Computed values

Compound	Space group	System	Theory	Remark	Result
Pb5SeTe4	C2/m	(100) facet, thickness t = 13.2 Å	PBE	-	electron affinity 3.9 eV
WMoTe4	-	two-dimensional crystal	PBEsol	-	work function 4.5 eV
Ni3Cd3S4	Pm	-	PBE	doubtful	density of states within about 0.4 eV of the Fermi level 0.403 states/eV per atom
CSiO4	I41md	As substituting for O (1-fold site), 1 in 16	r²SCAN	-	lattice constant a 5.528 Å; lattice constant c 7.764 Å; mean distance from the doped site to its nearest neighbour 1.715 Å; change in volume per atom 4.525 %
Sn2PtS3Se3	Cm	two-dimensional crystal, 2-layer-thick film	rVV10	doubtful	ionization energy 6.0 eV
InGaS2	Pmn2_1	(100) facet, thickness t = 5.7 Å	HSE06@PBE	-	theoretical band gap 1.7 eV
Zr2Rh2BiSb	R3m	-	PBE	-	elastic constant C13 91.24 GPa; elastic constant C33 204.2 GPa; elastic constant C44 57.05 GPa
Na2MnCl4	Pbam	-	PBE	-	magnetic moment 0.7 μB per atom
HfNb2CN2	P-3m1	Zr_Nb, 25% Zr doping	PBEsol	-	lattice constant a 3.170 Å; lattice constant c 7.744 Å; mean distance from the doped site to its 6 nearest neighbours 2.295 Å; change in volume per atom 2.197 %
Ba2TiSnO6	Pmm2	Cl_O (site 5 of 5), 1/24 substitution	PBE	-	substitution energy 3.0 eV
BeOs2Si	-	(110)-oriented slab, slab thickness of about 8 Å, indexed in the ordered cell, Be atoms nearest the surface replaced with V	PBE	-	work function 4.8 eV
W3S5Te	Cm	two-dimensional crystal, 1 ML	PBE+D3(BJ)	doubtful	electron affinity 3.3 eV